Relaxed structures from a DFT study of Zr at the coincidence interface of Cu(111) with Ti(0001)

They can include metastable forms and reference structures, such as a clean host or a free molecule. Learned potentials proposed many of the starting structures, and made any amorphous part.

A periodic cell (Cu83Ti36Zr), relaxed in r2SCAN with the first 21 atoms held:
120
Lattice="7.5846 4.379 0 -7.5846 4.379 0 0 0 23.9018" pbc="T T T"
Ti -0.795 1.485 19.975
Ti -3.324 2.944 19.976
Ti 1.733 2.944 19.976
Ti -5.852 4.404 19.991
Ti -0.795 4.404 19.991
Ti 4.261 4.404 19.991
Ti -3.324 5.864 19.975
Ti 1.733 5.864 19.975
Ti -0.795 7.323 19.976
Cu -2.06 2.221 22.222
Cu 0.474 2.211 22.222
Cu 2.997 2.221 22.222
Cu -3.33 4.401 22.222
Cu 1.727 4.401 22.222
Cu 6.783 4.401 22.222
Cu -2.054 6.59 22.222
Cu 0.469 6.6 22.222
Cu 3.002 6.59 22.222
Cu -5.852 4.404 22.43
Cu -0.795 4.404 22.43
Cu 4.261 4.404 22.43
Cu -0.811 1.503 0.434
Cu -3.341 5.881 0.437
Cu 1.716 5.883 0.436
Cu 1.716 1.521 0.473
Cu -4.584 3.681 0.48
Cu -2.092 3.683 0.475
Cu 0.472 3.679 0.479
Cu 2.964 3.683 0.475
Cu 5.527 3.681 0.48
Cu -0.811 5.9 0.475
Cu 4.244 5.899 0.476
Cu 0.435 8.061 0.476
Cu 0.437 0.787 2.516
Cu -3.352 2.976 2.538
Cu -0.825 2.973 2.517
Cu 1.705 2.975 2.538
Cu 4.23 2.974 2.521
Cu -4.619 5.168 2.516
Cu -2.091 5.168 2.517
Cu 0.441 5.163 2.514
Cu 2.964 5.167 2.519
Cu 5.499 5.168 2.516
Cu -0.826 7.354 2.539
Cu 1.704 7.353 2.52
Cu -2.102 2.26 4.583
Cu 0.424 2.259 4.575
Cu 2.957 2.259 4.585
Cu -5.896 4.449 4.577
Cu -0.839 4.45 4.573
Cu -3.374 4.459 4.573
Cu 1.69 4.452 4.581
Cu 4.224 4.456 4.571
Cu 6.747 4.452 4.579
Cu -2.106 6.64 4.588
Cu 0.427 6.629 4.572
Cu 2.953 6.64 4.586
Cu -0.851 1.544 6.636
Cu 1.675 1.545 6.634
Cu -4.649 3.746 6.641
Cu -2.132 3.745 6.611
Cu 0.413 3.735 6.628
Cu 2.96 3.742 6.615
Cu 5.476 3.748 6.64
Cu -0.854 5.917 6.641
Cu 1.677 5.916 6.646
Cu 4.209 5.929 6.65
Cu 0.413 8.091 6.614
Cu -3.386 5.929 6.662
Cu 0.396 0.773 8.664
Cu -3.413 3.046 8.688
Cu -0.888 3.04 8.652
Cu 1.698 3.043 8.658
Cu 4.229 3.044 8.7
Cu -4.691 5.241 8.741
Cu -2.144 5.184 8.702
Cu 0.383 5.2 8.714
Cu 2.94 5.191 8.693
Cu 5.464 5.243 8.74
Cu -0.864 7.387 8.683
Cu 1.673 7.387 8.689
Cu -2.092 6.578 10.742
Cu 2.952 6.611 10.744
Cu 3.065 2.44 10.804
Cu -2.227 2.45 10.789
Cu 6.568 4.377 10.816
Cu -3.511 4.536 10.823
Cu 1.615 4.598 10.797
Cu 0.406 6.747 10.779
Zr 0.409 2.241 10.886
Cu -5.891 4.365 10.864
Cu -0.893 4.536 10.879
Cu 4.194 4.533 10.869
Ti -2.384 1.386 13.076
Ti -4.96 2.919 13.103
Ti -2.412 4.343 13.083
Ti 2.651 4.289 13.085
Ti -7.445 4.39 13.113
Ti -5.018 5.788 13.088
Ti 0.082 5.799 13.072
Ti -2.444 7.305 13.087
Ti 0.078 2.958 13.423
Ti -3.247 2.898 15.313
Ti 4.29 4.39 15.347
Ti -3.306 5.815 15.317
Ti 1.744 5.789 15.302
Ti -0.746 7.289 15.326
Ti -0.798 1.391 15.424
Ti 1.839 2.899 15.424
Ti -5.824 4.386 15.371
Ti -0.802 4.445 15.409
Ti -4.997 2.934 17.739
Ti -2.473 7.32 17.727
Ti -2.48 1.459 17.763
Ti 0.052 2.953 17.764
Ti -7.502 4.383 17.764
Ti -2.461 4.392 17.756
Ti 2.609 4.399 17.761
Ti -4.995 5.829 17.764
Ti 0.061 5.848 17.756

A periodic cell (Cu83Ti36Zr), relaxed in r2SCAN with the first 21 atoms held:
120
Lattice="7.5846 4.379 0 -7.5846 4.379 0 0 0 23.9018" pbc="T T T"
Ti -0.795 1.485 19.975
Ti -3.324 2.944 19.976
Ti 1.733 2.944 19.976
Ti -5.852 4.404 19.991
Ti -0.795 4.404 19.991
Ti 4.261 4.404 19.991
Ti -3.324 5.864 19.975
Ti 1.733 5.864 19.975
Ti -0.795 7.323 19.976
Cu -2.06 2.221 22.222
Cu 0.474 2.211 22.222
Cu 2.997 2.221 22.222
Cu -3.33 4.401 22.222
Cu 1.727 4.401 22.222
Cu 6.783 4.401 22.222
Cu -2.054 6.59 22.222
Cu 0.469 6.6 22.222
Cu 3.002 6.59 22.222
Cu -5.852 4.404 22.43
Cu -0.795 4.404 22.43
Cu 4.261 4.404 22.43
Cu -0.789 1.487 0.434
Cu -3.322 5.865 0.434
Cu 1.736 5.861 0.434
Cu 1.737 1.504 0.477
Cu -4.568 3.665 0.478
Cu -2.072 3.666 0.479
Cu 0.488 3.665 0.477
Cu 2.984 3.665 0.478
Cu 5.545 3.665 0.479
Cu -0.792 5.884 0.479
Cu 4.265 5.883 0.479
Cu 0.455 8.044 0.479
Cu 0.474 0.754 2.521
Cu -3.319 2.945 2.542
Cu -0.79 2.943 2.522
Cu 1.737 2.944 2.532
Cu 4.267 2.943 2.521
Cu -4.582 5.134 2.521
Cu -2.066 5.141 2.513
Cu 0.473 5.135 2.521
Cu 3.002 5.133 2.521
Cu 5.542 5.141 2.513
Cu -0.79 7.323 2.544
Cu 1.738 7.308 2.512
Cu -2.042 2.218 4.593
Cu 0.475 2.212 4.575
Cu 3.008 2.214 4.574
Cu -5.843 4.376 4.558
Cu -3.322 4.411 4.592
Cu -0.81 4.418 4.559
Cu 1.74 4.407 4.575
Cu 4.294 4.417 4.558
Cu 6.806 4.41 4.595
Cu -2.059 6.598 4.594
Cu 0.478 6.585 4.595
Cu 3.004 6.583 4.591
Cu 1.744 1.437 6.59
Cu -4.577 3.654 6.642
Cu -2.064 3.686 6.644
Cu 0.44 3.698 6.591
Cu 3.05 3.698 6.591
Cu -0.805 5.872 6.65
Cu 4.289 5.872 6.644
Cu -0.763 1.494 6.674
Cu 5.554 3.689 6.651
Cu 1.742 5.841 6.673
Cu -3.331 5.878 6.673
Cu 0.485 8.031 6.65
Cu -3.309 2.942 8.722
Cu -0.853 2.952 8.729
Cu -4.545 5.064 8.725
Cu -2.05 5.113 8.728
Cu 5.521 5.147 8.729
Cu 0.424 5.221 8.749
Cu 3.052 5.192 8.73
Cu -0.783 7.324 8.722
Cu 1.766 7.328 8.729
Cu 0.437 0.661 8.751
Zr 1.747 2.943 8.791
Cu 4.377 2.946 8.751
Cu -2.02 2.29 10.818
Cu -3.387 4.387 10.811
Cu 6.646 4.38 10.825
Cu -1.944 6.473 10.829
Cu 3.068 6.536 10.82
Cu 0.536 6.744 10.828
Cu 0.456 2.06 10.938
Cu 3.161 2.264 10.938
Cu -5.811 4.436 10.889
Cu -0.769 4.364 10.888
Cu 4.231 4.41 10.889
Cu 1.624 4.515 10.933
Ti -2.488 1.448 13.111
Ti -5.044 2.965 13.111
Ti 5.087 2.989 13.106
Ti -7.493 4.395 13.107
Ti -2.449 4.42 13.111
Ti 0.012 5.83 13.104
Ti 0.025 3.027 13.155
Ti 2.655 4.378 13.155
Ti -5.075 5.808 13.155
Ti -0.785 1.483 15.331
Ti -3.328 2.944 15.325
Ti -3.33 5.88 15.331
Ti 1.719 5.856 15.33
Ti -0.799 7.323 15.336
Ti 1.728 2.945 15.36
Ti -5.859 4.385 15.389
Ti -0.812 4.42 15.388
Ti 4.278 4.409 15.389
Ti -2.479 1.481 17.755
Ti -5.009 2.944 17.755
Ti 5.104 2.947 17.755
Ti 0.044 2.952 17.761
Ti -7.529 4.403 17.754
Ti -2.477 4.404 17.755
Ti 2.589 4.403 17.761
Ti -5.013 5.853 17.761
Ti 0.046 5.857 17.755

A periodic cell (Cu83Ti36Zr), relaxed in r2SCAN with the first 21 atoms held:
120
Lattice="7.5846 4.379 0 -7.5846 4.379 0 0 0 23.9018" pbc="T T T"
Ti -0.795 1.485 19.975
Ti -3.324 2.944 19.976
Ti 1.733 2.944 19.976
Ti -5.852 4.404 19.991
Ti -0.795 4.404 19.991
Ti 4.261 4.404 19.991
Ti -3.324 5.864 19.975
Ti 1.733 5.864 19.975
Ti -0.795 7.323 19.976
Cu -2.06 2.221 22.222
Cu 0.474 2.211 22.222
Cu 2.997 2.221 22.222
Cu -3.33 4.401 22.222
Cu 1.727 4.401 22.222
Cu 6.783 4.401 22.222
Cu -2.054 6.59 22.222
Cu 0.469 6.6 22.222
Cu 3.002 6.59 22.222
Cu -5.852 4.404 22.43
Cu -0.795 4.404 22.43
Cu 4.261 4.404 22.43
Cu -0.781 1.496 0.435
Cu -3.311 5.874 0.437
Cu 1.747 5.875 0.436
Cu 1.745 1.516 0.474
Cu -4.557 3.676 0.477
Cu -2.064 3.676 0.48
Cu 0.5 3.676 0.476
Cu 2.992 3.676 0.48
Cu 5.556 3.676 0.477
Cu -0.782 5.892 0.473
Cu 4.279 5.896 0.472
Cu 0.463 8.054 0.481
Cu 0.49 0.773 2.52
Cu -3.3 2.966 2.539
Cu -0.77 2.96 2.513
Cu 1.757 2.965 2.539
Cu 4.284 2.96 2.521
Cu -4.57 5.158 2.515
Cu -2.04 5.153 2.521
Cu 0.496 5.154 2.518
Cu 3.028 5.16 2.511
Cu 5.552 5.154 2.519
Cu -0.774 7.332 2.532
Cu 1.756 7.34 2.522
Cu -2.022 2.243 4.575
Cu 0.502 2.24 4.573
Cu 3.027 2.245 4.592
Cu -5.823 4.434 4.588
Cu -3.308 4.446 4.569
Cu -0.76 4.431 4.569
Cu 1.79 4.447 4.561
Cu 4.304 4.436 4.582
Cu 6.825 4.41 4.565
Cu -2.029 6.613 4.589
Cu 0.505 6.613 4.589
Cu 3.036 6.627 4.588
Cu -0.748 1.475 6.603
Cu -4.554 3.725 6.648
Cu -2.041 3.728 6.606
Cu 0.557 3.734 6.594
Cu 3.065 3.721 6.642
Cu 5.572 3.693 6.641
Cu 1.797 5.91 6.648
Cu 0.517 8.066 6.647
Cu 1.759 1.531 6.659
Cu -3.295 5.908 6.655
Cu -0.755 5.884 6.653
Cu 4.317 5.913 6.65
Cu 0.589 0.703 8.74
Cu -3.337 2.985 8.728
Cu 1.899 2.973 8.729
Cu 4.339 2.993 8.741
Cu 5.499 5.13 8.71
Cu -4.538 5.186 8.725
Cu -2.041 5.239 8.728
Cu 3.037 5.153 8.724
Cu 0.533 5.29 8.715
Cu -0.738 7.391 8.721
Cu 1.812 7.364 8.738
Zr -0.697 2.978 8.818
Cu 1.643 4.442 10.757
Cu -3.338 4.476 10.772
Cu 6.741 4.536 10.76
Cu 3.077 6.534 10.812
Cu -1.923 6.621 10.812
Cu 0.706 2.116 10.948
Cu 3.156 2.351 10.873
Cu -5.744 4.405 10.902
Cu 4.31 4.462 10.911
Cu 0.561 6.754 10.867
Cu -2.058 2.374 10.977
Cu -0.776 4.531 11.001
Ti -5.035 2.956 13.108
Ti -0.027 2.979 13.136
Ti 5.057 2.952 13.115
Ti -7.499 4.401 13.075
Ti -2.466 4.387 13.104
Ti 2.586 4.363 13.073
Ti -5.052 5.815 13.155
Ti 0.022 5.842 13.178
Ti 5.056 5.779 13.206
Ti -3.342 2.962 15.348
Ti 1.698 2.959 15.341
Ti -3.316 5.843 15.348
Ti 1.763 5.838 15.337
Ti -0.825 7.358 15.335
Ti -0.773 1.46 15.351
Ti -5.888 4.36 15.372
Ti -0.839 4.382 15.39
Ti 4.207 4.352 15.386
Ti -2.494 1.464 17.749
Ti -5.024 5.847 17.744
Ti 0.039 5.852 17.747
Ti -5.016 2.946 17.758
Ti 0.035 2.948 17.761
Ti 5.096 2.944 17.759
Ti -7.53 4.397 17.759
Ti -2.476 4.397 17.763
Ti 2.578 4.393 17.757

A periodic cell (Cu83Ti36Zr), relaxed in r2SCAN with the first 21 atoms held:
120
Lattice="7.5846 4.379 0 -7.5846 4.379 0 0 0 23.9018" pbc="T T T"
Ti -0.795 1.485 19.975
Ti -3.324 2.944 19.976
Ti 1.733 2.944 19.976
Ti -5.852 4.404 19.991
Ti -0.795 4.404 19.991
Ti 4.261 4.404 19.991
Ti -3.324 5.864 19.975
Ti 1.733 5.864 19.975
Ti -0.795 7.323 19.976
Cu -2.06 2.221 22.222
Cu 0.474 2.211 22.222
Cu 2.997 2.221 22.222
Cu -3.33 4.401 22.222
Cu 1.727 4.401 22.222
Cu 6.783 4.401 22.222
Cu -2.054 6.59 22.222
Cu 0.469 6.6 22.222
Cu 3.002 6.59 22.222
Cu -5.852 4.404 22.43
Cu -0.795 4.404 22.43
Cu 4.261 4.404 22.43
Cu -0.794 1.489 0.432
Cu -3.321 5.87 0.432
Cu 1.737 5.867 0.433
Cu 1.735 1.508 0.472
Cu -4.568 3.669 0.472
Cu -2.074 3.669 0.477
Cu 0.488 3.668 0.476
Cu 2.981 3.669 0.476
Cu 5.546 3.668 0.476
Cu -0.792 5.888 0.475
Cu 4.264 5.888 0.475
Cu 0.455 8.048 0.474
Cu 0.468 0.764 2.511
Cu -0.793 2.949 2.516
Cu 1.736 2.947 2.53
Cu -3.323 2.955 2.53
Cu 4.267 2.952 2.517
Cu -4.58 5.145 2.511
Cu -2.057 5.145 2.516
Cu 0.477 5.141 2.517
Cu 3.001 5.14 2.517
Cu 5.528 5.142 2.518
Cu -0.786 7.332 2.53
Cu 1.738 7.325 2.511
Cu -2.067 2.231 4.571
Cu 0.469 2.225 4.574
Cu 3.009 2.227 4.573
Cu -5.845 4.414 4.554
Cu -3.315 4.421 4.574
Cu -0.789 4.415 4.578
Cu 1.742 4.401 4.57
Cu 4.268 4.415 4.591
Cu 6.791 4.419 4.574
Cu -2.041 6.614 4.57
Cu 0.48 6.599 4.575
Cu 3.002 6.598 4.572
Cu -0.82 1.516 6.607
Cu 1.743 1.501 6.604
Cu -4.577 3.687 6.605
Cu -2.06 3.694 6.642
Cu 0.48 3.68 6.642
Cu 1.746 5.841 6.608
Cu -3.284 5.901 6.605
Cu -0.778 5.885 6.641
Cu 0.477 8.068 6.606
Cu 3.012 3.675 6.657
Cu 5.545 3.699 6.659
Cu 4.257 5.881 6.659
Cu 0.426 0.797 8.6
Cu -4.529 5.187 8.599
Cu 1.751 7.281 8.604
Cu 1.753 2.928 8.725
Cu -3.346 2.975 8.729
Cu -0.795 2.981 8.693
Cu 4.309 2.973 8.729
Cu 0.469 5.137 8.695
Cu 3.001 5.114 8.726
Cu -2.028 5.152 8.692
Cu 5.506 5.179 8.728
Cu -0.754 7.367 8.728
Cu 0.437 2.233 10.754
Cu -2.03 2.341 10.795
Zr -5.839 4.424 10.781
Cu 1.646 4.393 10.783
Cu -3.291 4.479 10.761
Cu -1.961 6.549 10.782
Cu 0.51 6.577 10.776
Cu 3.099 2.369 10.872
Cu -0.783 4.423 10.889
Cu 4.273 4.419 10.87
Cu 6.638 4.447 10.861
Cu 3.084 6.463 10.859
Ti 0.032 2.973 13.099
Ti 5.08 2.973 13.092
Ti -2.44 4.384 13.103
Ti 2.62 4.393 13.094
Ti 0.019 5.822 13.107
Ti 5.082 5.817 13.095
Ti -5.037 2.999 13.216
Ti -7.468 4.381 13.217
Ti -5.051 5.8 13.225
Ti -0.8 1.493 15.336
Ti -3.312 2.937 15.347
Ti 1.719 2.954 15.348
Ti 1.722 5.848 15.337
Ti -3.308 5.856 15.338
Ti -0.809 7.303 15.347
Ti -0.797 4.394 15.364
Ti 4.26 4.395 15.36
Ti -5.853 4.396 15.5
Ti -2.474 4.401 17.75
Ti 0.049 5.854 17.749
Ti -2.48 1.474 17.753
Ti -5.002 2.932 17.769
Ti 0.047 2.943 17.75
Ti -7.544 4.4 17.767
Ti 2.585 4.402 17.753
Ti -5 5.868 17.768
Ti -2.483 7.323 17.754

A slab (Cu83Ti36Zr, net moment 9.8 μB), relaxed in r2SCAN with the first 21 atoms held:
120
Lattice="7.5846 4.379 0 -7.5846 4.379 0 0 0 34.55" pbc="T T F"
Ti -0.796 1.485 13.37
Ti -3.325 2.944 13.371
Ti 1.732 2.944 13.371
Ti -5.853 4.404 13.387
Ti -0.796 4.404 13.387
Ti 4.26 4.404 13.387
Ti -3.324 5.863 13.37
Ti 1.732 5.863 13.37
Ti -0.796 7.323 13.371
Cu -2.06 2.221 15.617
Cu 0.474 2.211 15.617
Cu 2.997 2.221 15.617
Cu -3.33 4.401 15.617
Cu 1.726 4.401 15.617
Cu 6.783 4.401 15.617
Cu -2.054 6.59 15.617
Cu 0.468 6.6 15.617
Cu 3.002 6.59 15.617
Cu -5.853 4.404 15.825
Cu -0.796 4.404 15.825
Cu 4.26 4.404 15.825
Ti 0.043 0.031 6.497
Ti -2.48 1.494 6.496
Ti 2.576 1.494 6.496
Ti -5.009 2.947 6.492
Ti 0.048 2.947 6.492
Ti 5.104 2.947 6.493
Ti -2.486 4.41 6.497
Ti 2.571 4.41 6.497
Ti 0.048 5.873 6.496
Ti -0.796 1.492 8.697
Ti -3.327 2.949 8.697
Ti 1.73 2.949 8.697
Ti -5.851 4.407 8.691
Ti -0.795 4.407 8.691
Ti 4.262 4.407 8.691
Ti -3.324 5.871 8.697
Ti 1.732 5.871 8.697
Ti -0.799 7.328 8.697
Ti -2.491 1.47 11.146
Ti -5.018 2.962 11.146
Ti 0.038 2.962 11.145
Ti 5.094 2.962 11.146
Ti -7.519 4.405 11.146
Ti -2.463 4.405 11.145
Ti 2.593 4.405 11.146
Ti -5.019 5.849 11.146
Ti 0.037 5.849 11.146
Cu -0.792 1.487 17.743
Cu -3.32 5.864 17.743
Cu 1.735 5.867 17.743
Cu 1.736 1.506 17.783
Cu -4.567 3.667 17.784
Cu -2.072 3.666 17.786
Cu 0.488 3.666 17.783
Cu 2.982 3.666 17.786
Cu 5.543 3.666 17.784
Cu -0.791 5.886 17.784
Cu 4.263 5.884 17.784
Cu 0.455 8.047 17.786
Cu 0.471 0.761 19.837
Cu -0.789 2.943 19.837
Cu 4.263 2.943 19.834
Cu -4.582 5.138 19.835
Cu -2.055 5.137 19.834
Cu 0.475 5.137 19.835
Cu 2.997 5.137 19.834
Cu 5.531 5.138 19.835
Cu 1.738 7.325 19.834
Cu -3.317 2.945 19.852
Cu 1.734 2.946 19.855
Cu -0.792 7.329 19.852
Cu -2.051 2.217 21.908
Cu 0.472 2.217 21.915
Cu 3.001 2.217 21.909
Cu -5.848 4.408 21.903
Cu -3.319 4.409 21.9
Cu -0.79 4.406 21.903
Cu 1.736 4.407 21.909
Cu 4.266 4.407 21.896
Cu 6.795 4.41 21.908
Cu -2.056 6.596 21.901
Cu 0.475 6.596 21.9
Cu 3 6.596 21.901
Cu -0.787 1.49 23.979
Cu 1.736 1.489 23.98
Cu -4.585 3.681 23.964
Cu -2.052 3.678 23.973
Cu 0.474 3.675 23.98
Cu 3.002 3.678 23.972
Cu 5.533 3.681 23.962
Cu -3.322 5.869 23.966
Cu -0.789 5.864 23.964
Cu 1.738 5.863 23.966
Cu 4.27 5.868 23.962
Cu 0.475 8.059 23.973
Cu -3.327 2.959 26.02
Cu 4.28 2.959 26.02
Cu -4.588 5.142 26.027
Cu -2.066 5.141 26.02
Cu 0.475 5.13 26.027
Cu 3.019 5.144 26.02
Cu 5.539 5.143 26.026
Cu -0.785 7.314 26.02
Cu 1.736 7.315 26.02
Cu 0.476 0.77 26.068
Cu -0.779 2.944 26.068
Cu 1.732 2.945 26.068
Cu -2.127 2.211 28.078
Cu 3.078 2.213 28.078
Cu -5.802 4.348 28.079
Cu 6.752 4.349 28.078
Cu -3.312 4.406 28.097
Cu 4.263 4.406 28.095
Cu -0.82 4.476 28.079
Cu 1.771 4.477 28.078
Cu -2.052 6.598 28.088
Cu 0.476 6.603 28.097
Cu 3.003 6.599 28.088
Zr 0.476 2.219 28.51

A slab (Cu83Ti36Zr, net moment 9.8 μB), relaxed in r2SCAN with the first 21 atoms held:
120
Lattice="7.5846 4.379 0 -7.5846 4.379 0 0 0 34.55" pbc="T T F"
Ti -0.796 1.485 13.37
Ti -3.325 2.944 13.371
Ti 1.732 2.944 13.371
Ti -5.853 4.404 13.387
Ti -0.796 4.404 13.387
Ti 4.26 4.404 13.387
Ti -3.324 5.863 13.37
Ti 1.732 5.863 13.37
Ti -0.796 7.323 13.371
Cu -2.06 2.221 15.617
Cu 0.474 2.211 15.617
Cu 2.997 2.221 15.617
Cu -3.33 4.401 15.617
Cu 1.726 4.401 15.617
Cu 6.783 4.401 15.617
Cu -2.054 6.59 15.617
Cu 0.468 6.6 15.617
Cu 3.002 6.59 15.617
Cu -5.853 4.404 15.825
Cu -0.796 4.404 15.825
Cu 4.26 4.404 15.825
Ti -2.475 1.479 6.494
Ti -5.004 2.933 6.49
Ti 0.052 2.932 6.49
Ti -7.536 4.395 6.494
Ti -2.481 4.396 6.495
Ti 2.576 4.396 6.495
Ti -5.004 5.858 6.494
Ti 0.052 5.858 6.494
Ti -2.476 7.311 6.49
Ti -0.791 1.479 8.695
Ti -3.322 2.936 8.695
Ti 1.734 2.936 8.694
Ti -5.847 4.394 8.689
Ti -0.791 4.394 8.689
Ti 4.266 4.394 8.689
Ti -3.32 5.858 8.695
Ti 1.737 5.858 8.695
Ti -0.795 7.315 8.694
Ti -2.49 1.466 11.145
Ti -5.017 2.958 11.145
Ti 0.039 2.958 11.144
Ti 5.096 2.958 11.145
Ti -7.518 4.401 11.145
Ti -2.461 4.401 11.145
Ti 2.595 4.401 11.145
Ti -5.018 5.845 11.145
Ti 0.039 5.845 11.145
Cu -0.792 1.487 17.744
Cu -3.32 5.866 17.744
Cu 1.736 5.865 17.743
Cu 1.735 1.507 17.783
Cu -4.567 3.667 17.784
Cu -2.074 3.668 17.787
Cu 0.489 3.668 17.785
Cu 2.982 3.668 17.786
Cu 5.545 3.669 17.784
Cu -0.791 5.884 17.783
Cu 4.266 5.886 17.783
Cu 0.455 8.047 17.786
Cu 0.47 0.76 19.835
Cu -0.792 2.945 19.834
Cu 4.265 2.944 19.835
Cu -4.587 5.141 19.829
Cu -2.058 5.138 19.836
Cu 0.474 5.138 19.837
Cu 3.003 5.141 19.83
Cu 5.531 5.139 19.837
Cu -0.793 7.321 19.848
Cu 1.736 7.324 19.835
Cu -3.319 2.948 19.855
Cu 1.735 2.948 19.855
Cu -2.051 2.22 21.909
Cu 0.471 2.22 21.908
Cu 2.998 2.222 21.909
Cu -5.85 4.412 21.904
Cu -3.327 4.417 21.896
Cu -0.79 4.406 21.904
Cu 1.748 4.416 21.894
Cu 4.271 4.412 21.903
Cu 6.795 4.4 21.895
Cu -2.054 6.593 21.908
Cu 0.475 6.592 21.909
Cu 3.006 6.6 21.908
Cu -0.789 1.469 23.967
Cu 1.728 1.497 23.984
Cu -4.593 3.69 23.965
Cu -2.071 3.69 23.965
Cu 0.494 3.691 23.965
Cu 3.015 3.689 23.966
Cu 5.534 3.666 23.965
Cu -3.33 5.873 23.966
Cu -0.789 5.856 23.984
Cu 1.753 5.874 23.968
Cu 4.277 5.875 23.986
Cu 0.472 8.046 23.964
Cu 0.531 0.7 26.048
Cu -3.397 2.937 26.049
Cu 1.821 2.938 26.049
Cu 4.27 2.952 26.032
Cu -4.566 5.134 26.045
Cu 2.993 5.134 26.047
Cu 5.479 5.078 26.049
Cu -2.077 5.219 26.049
Cu 0.505 5.217 26.05
Cu -0.786 7.345 26.046
Cu 1.741 7.331 26.032
Zr -0.788 2.95 26.305
Cu 3.031 2.203 28.106
Cu -5.813 4.4 28.104
Cu -3.275 4.39 28.09
Cu 1.704 4.39 28.092
Cu 4.24 4.4 28.107
Cu 6.799 4.458 28.089
Cu -2.046 6.633 28.105
Cu 0.474 6.633 28.107
Cu 2.981 6.581 28.108
Cu -2.103 2.192 28.421
Cu 0.531 2.191 28.418
Cu -0.786 4.474 28.417

A slab (Cu84Ti36Zr, net moment 9 μB), relaxed in r2SCAN with the first 21 atoms held:
121
Lattice="7.5846 4.379 0 -7.5846 4.379 0 0 0 34.55" pbc="T T F"
Ti -0.796 1.485 13.37
Ti -3.325 2.944 13.371
Ti 1.732 2.944 13.371
Ti -5.853 4.404 13.387
Ti -0.796 4.404 13.387
Ti 4.26 4.404 13.387
Ti -3.324 5.863 13.37
Ti 1.732 5.863 13.37
Ti -0.796 7.323 13.371
Cu -2.06 2.221 15.617
Cu 0.474 2.211 15.617
Cu 2.997 2.221 15.617
Cu -3.33 4.401 15.617
Cu 1.726 4.401 15.617
Cu 6.783 4.401 15.617
Cu -2.054 6.59 15.617
Cu 0.468 6.6 15.617
Cu 3.002 6.59 15.617
Cu -5.853 4.404 15.825
Cu -0.796 4.404 15.825
Cu 4.26 4.404 15.825
Zr 2.569 4.398 4.559
Ti 2.574 1.58 6.399
Ti 0.137 2.981 6.396
Ti 5.033 2.991 6.394
Ti 0.135 5.824 6.395
Ti 5.033 5.814 6.395
Ti 2.573 7.226 6.398
Ti -7.538 4.404 6.555
Ti -2.48 4.402 6.579
Ti 2.575 4.403 6.932
Ti -0.841 1.569 8.661
Ti -3.37 2.857 8.685
Ti -5.751 4.402 8.656
Ti -0.696 4.403 8.68
Ti -3.369 5.948 8.685
Ti -0.841 7.238 8.66
Ti 1.659 2.809 8.831
Ti 4.418 4.402 8.82
Ti 1.658 5.996 8.831
Ti -7.519 4.402 11.095
Ti -2.463 4.402 11.117
Ti 2.599 4.402 11.101
Ti -2.484 1.477 11.159
Ti -5.01 2.974 11.157
Ti 0.021 2.959 11.156
Ti 5.101 2.95 11.158
Ti -5.01 5.832 11.158
Ti 0.02 5.847 11.157
Cu -0.792 1.486 17.744
Cu -3.321 5.865 17.744
Cu 1.736 5.865 17.744
Cu 1.736 1.505 17.785
Cu -4.569 3.666 17.784
Cu -2.073 3.666 17.786
Cu 0.488 3.666 17.785
Cu 2.983 3.666 17.786
Cu 5.544 3.666 17.784
Cu -0.793 5.884 17.785
Cu 4.264 5.884 17.785
Cu 0.455 8.045 17.786
Cu 0.47 0.758 19.836
Cu -0.792 2.943 19.835
Cu 4.264 2.943 19.835
Cu -4.583 5.137 19.836
Cu -2.058 5.137 19.836
Cu 0.474 5.137 19.836
Cu 2.998 5.137 19.836
Cu 5.53 5.137 19.835
Cu 1.736 7.322 19.835
Cu -3.321 2.946 19.853
Cu 1.736 2.946 19.853
Cu -0.793 7.325 19.853
Cu -2.056 2.215 21.907
Cu 0.47 2.215 21.906
Cu 3 2.215 21.907
Cu -5.849 4.405 21.902
Cu -3.321 4.407 21.907
Cu -0.793 4.405 21.902
Cu 1.735 4.407 21.907
Cu 4.263 4.405 21.902
Cu 6.791 4.407 21.907
Cu -2.058 6.594 21.906
Cu 0.472 6.594 21.907
Cu 2.998 6.594 21.906
Cu -0.79 1.488 23.973
Cu 1.738 1.487 23.971
Cu -4.583 3.677 23.971
Cu -2.054 3.677 23.971
Cu 0.474 3.677 23.971
Cu 3.002 3.677 23.971
Cu 5.53 3.677 23.971
Cu -3.318 5.867 23.973
Cu -0.79 5.866 23.971
Cu 1.738 5.867 23.973
Cu 4.266 5.866 23.971
Cu 0.474 8.056 23.971
Cu 0.477 0.759 26.03
Cu -3.315 2.949 26.03
Cu -0.787 2.949 26.03
Cu 1.741 2.949 26.03
Cu 4.269 2.949 26.03
Cu -4.579 5.138 26.03
Cu -2.051 5.138 26.03
Cu 0.477 5.138 26.03
Cu 3.005 5.138 26.03
Cu 5.533 5.138 26.03
Cu -0.787 7.328 26.03
Cu 1.741 7.328 26.03
Cu -2.051 2.219 28.072
Cu 0.477 2.219 28.072
Cu 3.005 2.219 28.072
Cu -5.844 4.408 28.072
Cu -3.315 4.408 28.072
Cu -0.787 4.408 28.072
Cu 1.741 4.409 28.072
Cu 4.269 4.408 28.072
Cu 6.797 4.408 28.072
Cu -2.051 6.598 28.072
Cu 0.477 6.598 28.072
Cu 3.005 6.598 28.072
